Relaxed structures from a DFT study of interstitial H near the interface of monoclinic ZrO2(001) on amorphous SiO2

They can include metastable forms and reference structures, such as a clean host or a free molecule. Learned potentials proposed many of the starting structures, and made any amorphous part.

A periodic cell (HO178Si39Zr50, charge +1), relaxed in HSE06:
268
Lattice="11.5549 0 0 0.1303 11.6515 0 0 0 26.6745" pbc="T T T"
O 10.602 1.855 0.143
O 0.546 4.131 0.087
O 2.894 8.721 0.12
O 8.021 8.912 0.12
O 3.487 11.433 0.106
O 1.19 6.819 0.239
O 6.227 4.193 0.356
O 2.805 2.311 0.542
O 0.597 9.392 0.525
O 7.514 0.29 0.644
O 9.729 5.36 0.559
Zr 5.761 11.496 0.655
O 5.473 7.1 0.808
Zr 3.553 6.839 0.994
Zr 10.088 9.087 0.995
Zr 0.805 2.264 1.264
Zr 7.83 4.528 1.279
Zr 9.195 0.804 1.427
Zr 4.773 3.226 1.417
Zr 0.137 5.649 1.61
Zr 2.432 10.196 1.573
Zr 6.868 8.068 1.687
O 1.21 0.333 1.819
O 3.671 4.944 1.807
O 8.382 2.719 1.855
O 5.915 9.831 1.913
O 10.735 7.429 2.055
O 5.501 1.49 2.397
O 10.194 10.802 2.434
O 7.795 6.232 2.495
O 0.907 3.831 2.579
O 3.304 8.461 2.606
O 10.919 1.77 2.782
O 1.724 6.332 2.844
O 8.695 8.743 2.752
O 3.888 11.059 2.823
O 6.362 4.057 2.874
O 8.184 0.571 3.311
O 3.546 2.882 3.259
O 10.406 5.176 3.264
O 1.248 9.83 3.294
O 5.924 7.659 3.519
Zr 0.217 0.014 3.688
Zr 7.2 2.323 3.726
Zr 2.65 4.666 3.733
Zr 9.575 7.042 3.745
Zr 4.877 9.442 3.775
Zr 3.998 1.079 4.043
Zr 1.782 8.021 4.149
Zr 8.735 10.407 4.114
Zr 10.94 3.401 4.181
Zr 6.367 5.76 4.194
O 1.95 0.795 4.457
O 4.365 5.434 4.527
O 6.717 10.106 4.513
O 8.929 3.065 4.557
O 11.322 7.617 4.617
O 5.886 1.344 5.069
O 1.294 3.68 5.141
O 10.61 10.659 5.077
O 8.264 5.992 5.16
O 3.653 8.335 5.194
O 11.246 1.482 5.384
O 6.665 3.813 5.434
O 9.043 8.451 5.43
O 4.429 10.81 5.39
O 2.094 6.126 5.456
O 3.609 2.091 5.933
O 1.365 9.07 5.949
O 10.569 4.442 5.996
O 8.34 11.43 5.951
O 5.999 6.685 6.087
Zr 1.602 1.756 6.32
Zr 6.337 11.059 6.33
Zr 8.543 4.098 6.383
Zr 3.958 6.419 6.413
Zr 10.944 8.69 6.386
Zr 9.972 0.427 6.727
Zr 5.343 2.786 6.734
Zr 0.77 5.112 6.809
Zr 7.755 7.414 6.825
Zr 3.125 9.746 6.77
O 2.163 11.55 7.093
O 9.05 2.267 7.191
O 4.409 4.592 7.195
O 6.809 9.222 7.185
O 11.408 6.917 7.293
O 6.232 1.086 7.699
O 10.94 10.384 7.677
O 1.641 3.407 7.756
O 8.623 5.721 7.827
O 4.019 8.048 7.807
O 0.107 1.299 7.999
O 7.083 3.663 8.037
O 4.836 10.608 7.973
O 2.469 5.975 8.086
O 9.442 8.256 8.116
O 2.002 9.383 8.544
O 8.845 0.077 8.553
O 4.281 2.464 8.567
O 11.215 4.75 8.668
O 6.687 7.092 8.728
Zr 7.965 1.901 8.924
Zr 1.087 11.211 8.919
Zr 3.338 4.256 9.011
Zr 5.702 8.885 8.98
Zr 10.318 6.566 9.118
Zr 4.704 0.626 9.302
Zr 0.157 2.926 9.405
Zr 9.436 9.939 9.38
Zr 7.141 5.261 9.466
Zr 2.496 7.632 9.478
O 2.717 0.251 9.716
O 9.709 2.441 9.929
O 5.141 4.925 9.926
O 7.453 9.553 9.86
O 0.513 7.187 9.979
O 11.297 10.226 10.233
O 6.614 0.835 10.303
O 2.014 3.212 10.35
O 4.422 7.819 10.43
O 8.994 5.442 10.494
O 5.174 10.323 10.549
O 0.467 0.989 10.604
O 7.404 3.307 10.563
O 2.858 5.641 10.674
O 9.745 7.938 10.868
O 4.347 1.652 11.097
O 2.104 8.936 11.153
O 9.012 11.047 11.191
O 11.325 3.909 11.295
Zr 2.33 1.214 11.581
Zr 9.295 3.619 11.627
O 6.746 6.202 11.588
Zr 7.073 10.667 11.573
Zr 4.735 5.978 11.674
Zr 6.156 2.265 11.826
Zr 0.116 8.317 11.788
Zr 3.849 9.547 11.928
Zr 10.825 11.629 11.884
Zr 1.572 4.624 12.066
Zr 8.568 6.942 12.391
O 3.086 11.252 12.394
O 7.544 8.847 12.541
O 5.028 3.879 12.562
O 1.479 6.934 12.612
O 11.064 9.917 12.738
O 7.233 0.732 12.907
O 9.681 1.663 12.871
O 2.564 2.913 12.896
O 4.015 7.794 13.047
O 7.68 3.124 13.079
O 9.425 5.015 13.126
O 5.546 10.601 13.124
O 0.686 0.606 13.199
O 3.309 5.459 13.306
O 10.597 7.102 13.274
H 7.196 8.838 13.44
O 4.786 1.598 13.644
Si 4.018 3.106 13.602
Si 2.733 6.946 13.629
Si 8.28 1.746 13.698
O 0.475 4.799 13.675
Si 10.692 5.604 14
Si 5.06 0.054 14.269
O 1.591 9.865 14.294
O 8.133 7.06 14.379
Si 0.833 11.334 14.519
O 3.919 3.551 15.102
O 2.307 7.458 15.104
O 3.957 11.113 15.082
O 10.888 11.07 15.12
O 8.194 1.712 15.316
O 6.158 0.253 15.419
O 10.501 5.36 15.584
Si 1.636 8.857 15.584
O 9.088 9.147 15.632
O 1.537 0.358 15.747
Si 8.341 7.705 15.841
O 0.104 8.724 16.054
Si 10.465 9.836 16.098
Si 6.891 1.391 16.289
Si 2.945 11.187 16.326
O 5.985 2.732 16.503
O 6.891 7.919 16.499
Si 4.595 3.588 16.558
O 2.515 9.655 16.694
O 4.754 5.157 16.878
O 9.146 6.889 17.004
Si 10.37 5.841 17.125
O 3.497 2.948 17.54
O 3.445 0.303 17.579
O 0.186 6.554 17.592
O 10.322 10.402 17.582
O 7.216 0.752 17.732
O 4.662 7.73 17.691
Si 6.161 8.354 17.863
Si 4.231 6.192 18.018
O 6.378 9.945 17.967
O 2.65 6.095 18.248
O 10.121 4.69 18.272
Si 3.08 1.658 18.401
O 1.508 1.639 18.732
Si 1.194 6.428 18.846
Si 7.078 11.164 18.775
Si 10.131 10.702 19.147
O 5.014 5.714 19.342
O 6.713 7.724 19.262
O 8.529 10.805 19.418
O 10.792 0.408 19.5
O 3.995 1.709 19.71
Si 10.807 4.398 19.75
O 1.247 7.8 19.675
O 0.629 5.252 19.8
Si 0.391 1.46 19.896
O 6.003 11.497 19.931
O 11.176 2.862 20.033
O 10.814 9.518 20.018
Si 6.191 6.468 20.137
O 7.426 5.477 20.386
O 1.822 10.192 20.509
Si 0.702 9.011 20.566
Si 4.836 0.79 20.728
O 9.837 4.83 20.973
O 1.185 0.976 21.244
O 5.812 1.755 21.564
Si 8.374 5.008 21.606
O 5.524 6.866 21.569
Si 2.215 11.313 21.627
O 3.819 11.633 21.579
O 5.267 4.251 22.084
O 0.544 8.574 22.123
O 7.773 3.594 22.193
Si 6.264 3.024 22.431
Si 5.093 5.755 22.667
O 8.361 6.185 22.747
O 1.75 10.686 23.072
O 3.602 5.877 23.219
Si 0.773 9.424 23.48
O 6.072 5.91 23.945
O 6.072 2.492 23.959
Si 7.487 6.648 24.048
O 10.909 9.925 24.048
O 7.246 8.223 24.308
O 10.231 0.713 24.436
O 11.347 3.01 24.514
O 1.736 4.71 24.452
O 8.399 10.484 24.564
O 3.55 1.462 24.674
Si 3.249 5.202 24.654
O 1.357 8.492 24.668
O 10.821 5.538 24.851
Si 9.919 10.866 24.885
Si 4.832 2.455 24.972
O 4.179 3.921 25.03
Si 0.352 4.391 25.15
Si 11.201 1.633 25.298
Si 7.391 9.474 25.344
O 8.247 6.074 25.364
O 1.147 1.092 25.759
O 3.466 6.235 25.825
O 6.058 10.271 25.77
Si 9.782 6.255 25.854
Si 2.783 1.113 26.061
O 10.228 7.766 26.103
Si 1.396 8.299 26.267
O 5.261 1.858 26.438
O 10.053 10.853 26.507

A periodic cell (HO178Si39Zr50, net moment 1 μB), relaxed in HSE06:
268
Lattice="11.5549 0 0 0.1303 11.6515 0 0 0 26.6745" pbc="T T T"
O 10.598 1.857 0.141
O 0.539 4.134 0.087
O 2.885 8.725 0.116
O 8.015 8.913 0.119
O 3.482 11.435 0.095
O 1.18 6.82 0.235
O 6.23 4.2 0.352
O 2.796 2.315 0.536
O 0.588 9.395 0.524
O 7.507 0.292 0.643
O 9.724 5.365 0.555
Zr 5.751 11.503 0.673
O 5.463 7.107 0.806
Zr 3.544 6.844 1.005
Zr 10.08 9.091 1.002
Zr 0.799 2.267 1.268
Zr 7.829 4.53 1.284
Zr 9.188 0.806 1.432
Zr 4.776 3.233 1.422
Zr 0.132 5.651 1.617
Zr 2.427 10.201 1.572
Zr 6.864 8.064 1.692
O 1.204 0.336 1.809
O 3.669 4.947 1.798
O 8.382 2.721 1.85
O 5.918 9.831 1.908
O 10.73 7.432 2.049
O 5.498 1.487 2.387
O 10.189 10.802 2.429
O 7.79 6.232 2.494
O 0.905 3.833 2.578
O 3.3 8.464 2.599
O 10.915 1.772 2.779
O 1.727 6.336 2.835
O 8.692 8.743 2.75
O 3.893 11.066 2.799
O 6.358 4.055 2.87
O 8.184 0.576 3.309
O 3.553 2.891 3.256
O 10.404 5.18 3.26
O 1.25 9.838 3.292
O 5.921 7.662 3.515
Zr 0.215 0.022 3.693
Zr 7.203 2.329 3.735
Zr 2.65 4.671 3.739
Zr 9.572 7.048 3.754
Zr 4.875 9.448 3.771
Zr 3.997 1.082 4.043
Zr 8.733 10.409 4.121
Zr 10.94 3.405 4.19
Zr 6.366 5.762 4.204
Zr 1.779 8.025 4.156
O 1.948 0.809 4.438
O 4.363 5.441 4.517
O 6.714 10.11 4.502
O 8.93 3.071 4.551
O 11.319 7.62 4.611
O 5.886 1.353 5.059
O 1.298 3.69 5.137
O 10.611 10.669 5.07
O 8.267 6.002 5.158
O 3.652 8.347 5.185
O 11.248 1.491 5.378
O 6.67 3.823 5.43
O 2.094 6.136 5.447
O 9.044 8.461 5.426
O 4.423 10.825 5.362
O 3.609 2.089 5.927
O 1.36 9.066 5.943
O 8.338 11.43 5.945
O 10.572 4.445 5.993
O 5.997 6.687 6.08
Zr 1.6 1.762 6.324
Zr 6.33 11.06 6.328
Zr 8.544 4.102 6.393
Zr 3.954 6.428 6.42
Zr 10.941 8.693 6.397
Zr 9.969 0.432 6.733
Zr 5.34 2.796 6.74
Zr 0.776 5.117 6.821
Zr 7.752 7.422 6.838
Zr 3.125 9.756 6.768
O 2.146 11.552 7.063
O 9.048 2.271 7.181
O 4.412 4.603 7.18
O 6.805 9.226 7.17
O 11.412 6.921 7.289
O 6.231 1.087 7.685
O 1.642 3.404 7.748
O 10.937 10.387 7.67
O 8.627 5.72 7.825
O 4.014 8.054 7.795
O 4.828 10.617 7.924
O 0.101 1.304 7.991
O 7.085 3.666 8.033
O 2.472 5.972 8.079
O 9.443 8.255 8.113
O 8.85 0.084 8.548
O 2.006 9.403 8.532
O 4.293 2.491 8.558
O 11.219 4.749 8.662
O 6.691 7.095 8.717
Zr 7.963 1.906 8.935
Zr 1.087 11.221 8.918
Zr 3.348 4.267 9.018
Zr 5.694 8.897 8.992
Zr 10.323 6.571 9.128
Zr 4.717 0.624 9.292
Zr 0.16 2.926 9.41
Zr 9.43 9.944 9.399
Zr 7.148 5.269 9.472
Zr 2.511 7.657 9.493
O 2.699 0.316 9.667
O 7.441 9.547 9.829
O 9.708 2.448 9.922
O 5.153 4.936 9.914
O 0.527 7.165 9.975
O 11.316 10.215 10.224
O 6.635 0.856 10.29
O 2.012 3.228 10.342
O 4.443 7.786 10.407
O 9.008 5.441 10.493
O 5.103 10.434 10.452
O 0.454 0.989 10.605
O 7.407 3.322 10.566
O 2.873 5.641 10.684
O 9.769 7.928 10.855
O 4.35 1.657 11.086
O 2.133 8.889 11.149
O 9.022 11.001 11.187
O 11.324 3.907 11.294
Zr 2.337 1.195 11.575
Zr 9.292 3.616 11.63
O 6.765 6.22 11.583
Zr 7.007 10.602 11.572
Zr 4.755 5.988 11.679
Zr 6.157 2.247 11.818
Zr 0.153 8.309 11.778
Zr 3.952 9.527 11.926
Zr 10.812 11.604 11.875
Zr 1.574 4.619 12.057
O 3.089 11.236 12.349
Zr 8.591 6.951 12.402
O 5.042 3.895 12.547
O 1.485 6.91 12.627
O 7.734 8.866 12.632
O 11.101 9.899 12.735
O 7.211 0.716 12.911
O 9.674 1.643 12.866
O 2.567 2.912 12.886
O 4.041 7.73 13.035
O 7.682 3.111 13.076
O 9.437 4.998 13.133
O 0.675 0.597 13.212
O 5.509 10.612 13.153
O 3.304 5.418 13.324
O 10.611 7.09 13.286
H 7.366 8.857 13.521
O 4.792 1.63 13.633
Si 4.017 3.143 13.583
Si 2.748 6.916 13.631
Si 8.268 1.723 13.684
O 0.482 4.776 13.683
Si 10.704 5.588 14
Si 5.035 0.091 14.267
O 1.597 9.862 14.305
O 8.136 6.992 14.414
Si 0.808 11.314 14.517
O 3.931 3.55 15.101
O 2.334 7.453 15.105
O 10.86 11.027 15.108
O 3.907 11.202 15.079
O 8.188 1.696 15.309
O 6.123 0.264 15.436
O 10.515 5.346 15.591
Si 1.658 8.85 15.583
O 9.099 9.086 15.663
O 1.467 0.332 15.786
Si 8.339 7.649 15.861
O 0.13 8.708 16.074
Si 10.471 9.799 16.1
Si 6.889 1.393 16.283
Si 2.911 11.2 16.331
O 5.997 2.743 16.518
O 6.892 7.895 16.52
Si 4.601 3.59 16.553
O 2.543 9.649 16.69
O 4.753 5.16 16.884
O 9.126 6.832 17.04
Si 10.368 5.807 17.132
O 3.503 2.951 17.54
O 3.406 0.303 17.599
O 0.173 6.536 17.612
O 10.325 10.382 17.582
O 7.221 0.752 17.728
O 4.656 7.731 17.705
Si 6.159 8.352 17.87
Si 4.226 6.192 18.021
O 6.381 9.943 17.968
O 10.134 4.649 18.279
O 2.645 6.09 18.256
Si 3.072 1.671 18.405
O 1.502 1.683 18.748
Si 7.082 11.166 18.768
Si 1.189 6.413 18.856
Si 10.135 10.697 19.14
O 5.006 5.714 19.349
O 6.703 7.732 19.278
O 8.534 10.808 19.415
O 10.802 0.403 19.488
O 3.992 1.715 19.714
O 1.238 7.785 19.688
Si 10.806 4.384 19.764
O 0.632 5.233 19.814
Si 0.389 1.46 19.905
O 6.008 11.504 19.925
O 10.814 9.519 20.025
O 11.16 2.85 20.079
Si 6.182 6.471 20.144
O 7.417 5.478 20.389
O 1.827 10.178 20.51
Si 0.699 9.003 20.571
Si 4.837 0.792 20.723
O 9.831 4.839 20.976
O 1.187 0.961 21.245
O 5.81 1.757 21.565
Si 8.367 5.014 21.609
O 5.515 6.867 21.576
Si 2.221 11.301 21.626
O 3.823 11.626 21.572
O 5.26 4.253 22.086
O 0.538 8.572 22.128
O 7.767 3.6 22.196
Si 6.258 3.027 22.434
Si 5.085 5.756 22.674
O 8.351 6.195 22.744
O 1.758 10.677 23.071
O 3.594 5.881 23.221
Si 0.769 9.424 23.483
O 6.068 5.911 23.948
O 6.067 2.495 23.96
O 10.906 9.937 24.04
Si 7.48 6.657 24.051
O 7.232 8.231 24.309
O 10.221 0.719 24.434
O 11.339 3.014 24.513
O 1.73 4.71 24.452
O 8.394 10.482 24.56
O 3.545 1.47 24.671
Si 3.24 5.208 24.66
O 1.348 8.491 24.67
O 10.816 5.541 24.848
Si 9.913 10.869 24.885
Si 4.826 2.461 24.976
O 4.176 3.929 25.024
Si 0.345 4.394 25.153
Si 11.195 1.635 25.298
Si 7.382 9.482 25.35
O 8.246 6.081 25.36
O 1.141 1.089 25.744
O 3.457 6.243 25.826
O 6.052 10.282 25.772
Si 9.78 6.263 25.854
Si 2.775 1.116 26.058
O 10.224 7.774 26.095
Si 1.387 8.3 26.271
O 5.256 1.867 26.438
O 10.048 10.854 26.504

A periodic cell (HO178Si39Zr50, charge -1), relaxed in HSE06:
268
Lattice="11.5549 0 0 0.1303 11.6515 0 0 0 26.6745" pbc="T T T"
O 10.602 1.853 0.135
O 0.536 4.132 0.083
O 2.884 8.723 0.11
O 8.017 8.916 0.115
O 3.485 11.434 0.085
O 1.174 6.817 0.226
O 6.237 4.201 0.342
O 2.792 2.314 0.525
O 9.728 5.364 0.549
O 0.588 9.394 0.518
O 7.508 0.293 0.634
Zr 5.75 11.507 0.69
O 5.459 7.112 0.796
Zr 3.542 6.845 1.015
Zr 10.081 9.09 1.004
Zr 0.8 2.264 1.268
Zr 7.835 4.527 1.28
Zr 9.188 0.803 1.429
Zr 4.785 3.235 1.424
Zr 0.136 5.649 1.619
Zr 2.43 10.2 1.57
Zr 6.866 8.057 1.689
O 1.208 0.336 1.798
O 8.389 2.719 1.839
O 3.677 4.944 1.788
O 5.93 9.829 1.902
O 10.732 7.43 2.038
O 5.502 1.48 2.374
O 10.192 10.797 2.417
O 7.792 6.229 2.482
O 0.912 3.829 2.574
O 3.305 8.463 2.587
O 8.695 8.738 2.74
O 10.917 1.768 2.772
O 1.74 6.334 2.82
O 3.904 11.066 2.782
O 6.363 4.048 2.86
O 8.186 0.573 3.297
O 3.565 2.893 3.251
O 10.412 5.179 3.252
O 1.257 9.839 3.283
O 5.923 7.659 3.504
Zr 0.222 0.024 3.695
Zr 7.213 2.329 3.737
Zr 2.656 4.671 3.741
Zr 9.577 7.048 3.755
Zr 4.882 9.448 3.768
Zr 4.003 1.08 4.044
Zr 8.739 10.405 4.121
Zr 10.95 3.402 4.194
Zr 6.374 5.759 4.205
Zr 1.786 8.024 4.157
O 1.955 0.81 4.424
O 8.938 3.067 4.54
O 4.372 5.437 4.505
O 6.721 10.1 4.496
O 11.326 7.617 4.598
O 5.894 1.355 5.044
O 1.31 3.691 5.129
O 8.276 6.004 5.14
O 10.618 10.674 5.056
O 3.66 8.351 5.168
O 4.431 10.829 5.347
O 11.259 1.493 5.37
O 6.681 3.823 5.422
O 2.104 6.138 5.434
O 9.053 8.465 5.41
O 3.618 2.082 5.922
O 1.368 9.061 5.932
O 8.343 11.431 5.928
O 10.58 4.443 5.981
O 6.004 6.691 6.065
Zr 1.608 1.758 6.33
Zr 6.336 11.061 6.328
Zr 8.553 4.096 6.398
Zr 3.963 6.425 6.419
Zr 10.947 8.689 6.4
Zr 9.972 0.43 6.737
Zr 5.349 2.794 6.746
Zr 0.785 5.112 6.827
Zr 7.759 7.427 6.839
Zr 3.135 9.753 6.764
O 2.149 11.547 7.045
O 9.058 2.269 7.172
O 4.423 4.6 7.168
O 6.825 9.239 7.178
O 11.43 6.922 7.279
O 6.236 1.079 7.667
O 1.655 3.393 7.737
O 10.948 10.383 7.651
O 8.629 5.723 7.793
O 4.022 8.053 7.766
O 4.835 10.612 7.906
O 0.104 1.299 7.985
O 7.097 3.659 8.027
O 2.483 5.958 8.065
O 9.448 8.254 8.089
O 8.852 0.076 8.528
O 2.015 9.401 8.52
O 4.317 2.495 8.559
O 11.233 4.74 8.644
O 6.706 7.102 8.703
Zr 1.094 11.22 8.917
Zr 7.969 1.901 8.954
Zr 3.361 4.261 9.025
Zr 5.713 8.908 9.005
Zr 10.32 6.57 9.134
Zr 4.735 0.609 9.3
Zr 0.156 2.922 9.415
Zr 9.423 9.94 9.408
Zr 7.168 5.271 9.468
Zr 2.501 7.645 9.476
O 2.702 0.327 9.643
O 9.71 2.432 9.927
O 5.163 4.962 9.893
O 7.453 9.519 9.867
O 0.549 7.126 9.964
O 11.32 10.219 10.203
O 6.631 0.886 10.263
O 2.013 3.227 10.329
O 4.41 7.794 10.349
O 9.031 5.389 10.411
O 5.11 10.43 10.429
O 0.465 0.985 10.607
O 7.398 3.332 10.569
O 2.886 5.627 10.684
O 9.82 7.916 10.799
O 4.345 1.652 11.081
O 2.147 8.859 11.14
O 9.029 11.036 11.162
O 11.325 3.905 11.284
Zr 2.352 1.176 11.577
Zr 9.273 3.653 11.629
O 6.783 6.248 11.578
Zr 4.78 5.989 11.669
Zr 6.168 2.193 11.81
Zr 0.154 8.29 11.757
Zr 7.098 10.392 11.766
H 5.892 8.822 11.85
Zr 4.013 9.488 11.902
Zr 10.819 11.607 11.869
Zr 1.562 4.611 12.049
O 3.071 11.191 12.295
O 5.063 3.917 12.503
Zr 8.522 7.127 12.529
O 1.471 6.873 12.617
O 8.034 8.97 12.706
O 11.137 9.896 12.71
O 7.229 0.663 12.931
O 9.69 1.618 12.883
O 2.578 2.914 12.879
O 4.014 7.691 13.018
O 7.676 3.069 13.069
O 9.445 4.962 13.143
O 0.684 0.597 13.23
O 5.454 10.664 13.171
O 3.299 5.381 13.334
O 10.593 7.095 13.302
O 4.817 1.684 13.617
Si 4.028 3.208 13.556
Si 2.732 6.881 13.621
Si 8.28 1.69 13.681
O 0.481 4.775 13.688
Si 10.691 5.58 13.994
Si 5.011 0.151 14.268
O 1.599 9.859 14.308
O 8.141 6.91 14.506
Si 0.782 11.296 14.518
O 3.969 3.574 15.091
O 2.325 7.437 15.095
O 10.826 10.989 15.081
O 3.837 11.352 15.062
O 8.188 1.683 15.312
O 6.08 0.293 15.462
O 10.517 5.35 15.599
Si 1.679 8.846 15.578
O 9.113 9.045 15.74
O 1.384 0.289 15.841
Si 8.329 7.628 15.917
O 0.164 8.724 16.117
Si 10.48 9.788 16.116
Si 6.889 1.406 16.284
Si 2.881 11.217 16.332
O 6.018 2.768 16.542
Si 4.615 3.601 16.55
O 6.883 7.879 16.575
O 2.607 9.64 16.658
O 4.753 5.168 16.908
Si 10.364 5.79 17.14
O 9.109 6.798 17.1
O 3.508 2.945 17.521
O 3.363 0.297 17.624
O 0.167 6.526 17.625
O 10.354 10.419 17.585
O 7.225 0.762 17.732
O 4.639 7.742 17.742
Si 6.142 8.365 17.901
Si 4.221 6.197 18.041
O 6.37 9.956 17.983
O 10.151 4.623 18.29
O 2.641 6.082 18.277
Si 3.067 1.683 18.405
O 1.5 1.727 18.769
Si 7.087 11.179 18.768
Si 1.183 6.415 18.865
Si 10.144 10.717 19.14
O 6.68 7.764 19.321
O 5 5.724 19.373
O 8.54 10.818 19.413
O 10.804 0.422 19.509
O 3.995 1.726 19.71
O 1.237 7.796 19.683
Si 10.807 4.389 19.782
O 0.629 5.246 19.84
Si 0.393 1.477 19.925
O 6.02 11.52 19.934
O 10.819 9.537 20.029
O 11.163 2.862 20.13
Si 6.171 6.488 20.167
O 7.409 5.497 20.402
O 1.834 10.185 20.51
Si 0.702 9.014 20.568
Si 4.841 0.805 20.72
O 9.824 4.856 20.984
O 1.198 0.966 21.257
O 5.808 1.773 21.566
Si 8.361 5.029 21.617
O 5.507 6.88 21.601
Si 2.23 11.304 21.629
O 3.831 11.633 21.571
O 5.256 4.264 22.094
O 0.544 8.576 22.124
O 7.764 3.612 22.201
Si 6.255 3.038 22.44
Si 5.079 5.762 22.691
O 8.344 6.207 22.755
O 1.769 10.675 23.072
O 3.586 5.887 23.229
Si 0.773 9.425 23.482
O 6.067 2.502 23.963
O 6.064 5.911 23.962
O 10.908 9.942 24.028
Si 7.473 6.664 24.063
O 7.219 8.236 24.313
O 10.218 0.719 24.427
O 1.723 4.71 24.448
O 11.338 3.011 24.509
O 8.395 10.48 24.552
O 3.547 1.471 24.665
Si 3.231 5.21 24.667
O 1.347 8.49 24.666
O 10.808 5.537 24.84
Si 9.912 10.868 24.88
Si 4.824 2.464 24.978
O 4.171 3.931 25.017
Si 0.339 4.392 25.152
Si 11.197 1.63 25.293
O 8.243 6.087 25.366
Si 7.377 9.491 25.354
O 1.143 1.079 25.725
O 3.45 6.243 25.83
O 6.051 10.292 25.771
Si 9.781 6.266 25.853
Si 2.775 1.113 26.052
O 10.225 7.777 26.082
Si 1.386 8.299 26.269
O 5.255 1.871 26.436
O 10.051 10.852 26.495
